When the (101) surface of Zr4CoPd [P4/mcc] (4.1 Å film) is calculated with HSE06 (remark: doubtful: it includes the strain energy of another functional's geometry), the surface energy σ is 1.74 J/m2.